compound; space group; case; theory; remark; result
silicon; Fd-3m, cubic; ordered substitutional alloy with Se occupying 1/16 of the Si sites, neutral Si15Se cell of symmetry F-43m, in tension along [111], other stresses relaxed; r²SCAN; the structure may change to another form before the highest stress; "transverse strain perpendicular to the loading direction and to [1-10] at 4.4% tensile strain -1.3 %; transverse strain perpendicular to the loading direction and to [1-10] at 4.7% tensile strain -1.3 %; transverse strain perpendicular to the loading direction and to [1-10] at 5% tensile strain -1.4 %; transverse strain perpendicular to the loading direction and to [1-10] at 7.5% tensile strain -1.7 %; transverse strain perpendicular to the loading direction and to [1-10] at 10% tensile strain -2.0 %; transverse strain perpendicular to the loading direction and to [1-10] at 12.5% tensile strain -2.3 %"
carbon; Fd-3m, cubic; in tension along [100], other stresses relaxed; r²SCAN; -; "ε_trans along [010] at ε_axial = +15% -0.3 %; ε_trans along [010] at ε_axial = +17.5% -0.2 %; ε_trans along [010] at ε_axial = +20% 0.1 %; ε_trans along [010] at ε_axial = +22.5% 0.4 %; ε_trans along [010] at ε_axial = +25% 0.7 %; ε_trans along [010] at ε_axial = +27.5% 1.1 %"
molybdenum disilicide; I4/mmm, tetragonal; C11b structure, under a constant hydrostatic pressure of 8 GPa, in tension along [001], other stresses relaxed, stress and strain counted from the hydrostatic state; r²SCAN; past the first instability in r2SCAN; "transverse strain perpendicular to the loading direction and to [100] at 12.5% tensile strain -2.3 %; transverse strain perpendicular to the loading direction and to [100] at 15% tensile strain -2.7 %; transverse strain perpendicular to the loading direction and to [100] at 17.5% tensile strain -3.0 %; transverse strain perpendicular to the loading direction and to [100] at 20% tensile strain -3.4 %; transverse strain perpendicular to the loading direction and to [100] at 22.5% tensile strain -3.7 %; transverse strain perpendicular to the loading direction and to [100] at 25% tensile strain -4.2 %"
tantalum nitride; P-6m2, hexagonal; WC-type structure, in compression along [2-1-10], other stresses relaxed; r²SCAN; -; "ε_trans (⊥ load, ⊥ [0001]) at ε_axial = −0.8% 0.2 %; ε_trans (⊥ load, ⊥ [0001]) at ε_axial = −2% 0.6 %; ε_trans (⊥ load, ⊥ [0001]) at ε_axial = −4% 1.1 %; ε_trans (⊥ load, ⊥ [0001]) at ε_axial = −6% 1.4 %; ε_trans (⊥ load, ⊥ [0001]) at ε_axial = −8% 2.0 %; ε_trans (⊥ load, ⊥ [0001]) at ε_axial = −10% 2.4 %"
aluminum nitride; P63mc, hexagonal; wurtzite structure, in tension along [2-1-13], other stresses relaxed; r²SCAN; -; "ε_trans along [01-10] at ε_axial = +1% -0.2 %; ε_trans along [01-10] at ε_axial = +2.5% -0.4 %; ε_trans along [01-10] at ε_axial = +5% -0.8 %; ε_trans along [01-10] at ε_axial = +7.5% -1.1 %; ε_trans along [01-10] at ε_axial = +10% -1.3 %; ε_trans along [01-10] at ε_axial = +12.5% -1.4 %"
aluminum; Fm-3m, cubic; in tension along [111], other stresses relaxed; r²SCAN; -; "ε_trans along [1-10] at ε_axial = +1% -0.3 %; ε_trans along [1-10] at ε_axial = +2.5% -0.6 %; ε_trans along [1-10] at ε_axial = +5% -1.2 %; ε_trans along [1-10] at ε_axial = +7.5% -1.6 %; ε_trans along [1-10] at ε_axial = +10% -2.0 %; ε_trans along [1-10] at ε_axial = +12.5% -2.3 %"
Ge; Fd-3m; in tension along [221], other stresses relaxed; r²SCAN; -; "transverse strain perpendicular to the loading direction and to [1-10] at 1% tensile strain -0.3 %; transverse strain perpendicular to the loading direction and to [1-10] at 2.5% tensile strain -0.6 %; transverse strain perpendicular to the loading direction and to [1-10] at 5% tensile strain -1.3 %; transverse strain perpendicular to the loading direction and to [1-10] at 7.5% tensile strain -1.9 %; transverse strain perpendicular to the loading direction and to [1-10] at 10% tensile strain -2.5 %; transverse strain perpendicular to the loading direction and to [1-10] at 12.5% tensile strain -3.2 %"
BaTiO3; P4mm; tetragonal perovskite structure, in tension along [001], other stresses relaxed; r²SCAN; in r2SCAN the structure is unstable, or nearly so, even before it's strained; "transverse strain perpendicular to the loading direction and to [100] at 9.4% tensile strain -1.8 %; transverse strain perpendicular to the loading direction and to [100] at 10% tensile strain -1.9 %; transverse strain perpendicular to the loading direction and to [100] at 10.6% tensile strain -2.1 %; transverse strain perpendicular to the loading direction and to [100] at 11.2% tensile strain -2.2 %; transverse strain perpendicular to the loading direction and to [100] at 11.9% tensile strain -2.3 %"